The (10-1) surface of BaIn2As2 in P2/m (ending in In over In and In, from the bulk band edges) was studied in hybrid DFT (HSE06), where its ionization energy equals 4.45 eV.
The (01-12) surface of Sr4RuO6 in R-3c (ending in O over Sr, from the bulk band edges) was studied in DFT (r2SCAN), where its ionization energy equals 3.89 eV.
Within hybrid DFT (HSE06), the (101) surface of Li2La2Ti3O10 in I4/mmm (ending in O over La, from the bulk band edges) is found to have an ionization energy of 5.76 eV.
The (110) surface of FeSi64 in P-43m (ending in 16 Si over 16 Si and FeSi16, from the bulk band edges) was studied in DFT (r2SCAN), where its ionization energy equals 5.03 eV.
Within hybrid DFT (HSE06), the (101) surface of orthorhombic YPS in Pnma (top layer Y, then Y and S, from the bulk band edges) is found to have an ionization energy of 4.28 eV.
Within DFT (r2SCAN), the (120) surface of tetragonal ordered Ba0.8Sr0.2F2 in I4/m (top layer Ba4SrF10, then Ba4SrF10, from the bulk band edges) is found to have an ionization energy of 7.18 eV.
Within DFT (r2SCAN), the (10-3) surface of monoclinic LaErS3 in P2_1/m (top layer S, then Er, ErS, LaS and S, from the bulk band edges) (remark: 4f levels left out) is found to have an ionization energy of 5.54 eV.
The (011) surface of orthorhombic Y2WO6 in P2_12_12_1 (top layer a half layer of O, then a half layer of O and WO, from the bulk band edges) was studied in DFT (r2SCAN), where its ionization energy equals 7.74 eV.